formula  system  functional  remark  initial-state Zn 1s binding-energy shift (relative to its element's mean in the defect-free film) [eV]  initial-state Zn 1s binding-energy shift (relative to the same atom without the defect) [eV]
low-density amorphous InGaZnO4 (5.24 g/cm³)  Zn atom (bonded to 3 O; to 4 O without the defect; 2.18 Å from the defect) at an O vacancy (charge 0; the missing O was bonded to 2 Ga and 1 Zn; nearest metals Ga at 1.4 Å, Ga at 1.6 Å, Zn at 2.2 Å, Ga at 3.3 Å and In at 3.3 Å)  r2SCAN  not checked against measurements; a learned potential made the glass; with the core hole its sign may differ  0.73  0.96
amorphous In-Ga-Zn oxide (In:Ga:Zn = 1:1:4)  Zn atom (bonded to 4 O; 1.89 Å from the defect) at an O vacancy holding one H (charge -1; as H on metal; the missing O was bonded to 4 Zn; nearest metals Zn at 1.9 Å, Zn at 2.1 Å, Zn at 2.1 Å, Zn at 2.8 Å and Zn at 3.0 Å)  r2SCAN  not checked against measurements; a learned potential made the glass; it may ionize in a larger cell; metals trap two of the electrons, and in HSE06 such forms are almost never as stable as charge +1; without the cell's charged background, about 0.2 eV higher per unit of positive charge; with the core hole its sign may differ  0.30  0.27
amorphous gallium-zinc oxide (1:2 Ga:Zn)  Zn atom (with a share of the trapped electrons; neighbours O at 1.96, 2.07 and 2.13 Å; nearest metal Zn at 2.36 Å; 4.11 Å from the defect) at interstitial H (charge -1; as a hydroxyl; nearest metals Zn at 2.4 Å, Ga at 2.4 Å, Zn at 2.4 Å, Zn at 2.7 Å and Zn at 2.7 Å)  r2SCAN  not checked against measurements; a learned potential made the glass; metals trap two of the electrons, and in HSE06 such forms are almost never as stable as charge +1; without the cell's charged background, about 0.2 eV higher per unit of positive charge; with the core hole its sign may differ  0.53  0.38
amorphous indium-zinc oxide (1:3 In:Zn)  Zn atom (bonded to 4 O; 2.49 Å from the defect) at an O vacancy (charge +2; the missing O was bonded to 4 Zn; nearest metals Zn at 2.4 Å, Zn at 2.5 Å, Zn at 2.5 Å, Zn at 2.6 Å and Zn at 2.8 Å)  r2SCAN  not checked against measurements; a learned potential made the glass; without the cell's charged background, about 0.2 eV higher per unit of positive charge; with the core hole its sign may differ  0.69  0.74
amorphous phase of In-Ga-Zn-O with 1:3:2 cation stoichiometry  Zn atom (neighbours O at 1.90, 1.94, 2.02, 2.30 and 2.39 Å; nearest metal In at 2.80 Å; 2.41 Å from the defect) at an O vacancy (charge +2; the missing O was bonded to 1 In, 1 Ga and 1 Zn; nearest metals In at 2.4 Å, Zn at 2.4 Å, Ga at 3.2 Å, Ga at 3.3 Å and In at 3.4 Å)  r2SCAN  not checked against measurements; a learned potential made the glass; includes a lasting rearrangement of the glass; without the cell's charged background, about 0.2 eV higher per unit of positive charge; with the core hole its sign may differ  0.57  0.95
amorphous phase of In-Ga-Zn-O with 1:3:6 cation stoichiometry  Zn atom (neighbours O at 1.88, 1.89, 1.92 and 2.11 Å; nearest metal Ga at 2.95 Å; 2.75 Å from the defect) at an O vacancy (charge +2; the missing O was bonded to 1 Ga and 3 Zn; nearest metals Zn at 2.0 Å, Zn at 2.5 Å, Zn at 2.7 Å, Ga at 2.8 Å and Ga at 3.1 Å)  r2SCAN  not checked against measurements; a learned potential made the glass; includes a lasting rearrangement of the glass; without the cell's charged background, about 0.2 eV higher per unit of positive charge; with the core hole its sign may differ  -0.54  -0.53
amorphous phase of In-Ga-Zn-O with 1:4:1 cation stoichiometry  Zn atom (bonded to 5 O; 3.47 Å from the defect) at an O vacancy (charge 0; the missing O was bonded to 3 Ga; nearest metals Ga at 1.5 Å, Ga at 1.7 Å, Ga at 2.3 Å, Ga at 3.1 Å and Zn at 3.1 Å)  r2SCAN  not checked against measurements; a learned potential made the glass; with the core hole its sign may differ  -0.04  -0.11
amorphous indium-zinc oxide (5:1 In:Zn)  Zn atom (bonded to 4 O; 3.25 Å from the defect) at an O vacancy (charge +2; the missing O was bonded to 4 In; nearest metals In at 2.3 Å, In at 2.5 Å, In at 2.6 Å, In at 2.7 Å and Zn at 3.2 Å)  r2SCAN  not checked against measurements; a learned potential made the glass; without the cell's charged background, about 0.2 eV higher per unit of positive charge; with the core hole its sign may differ  0.10  -0.16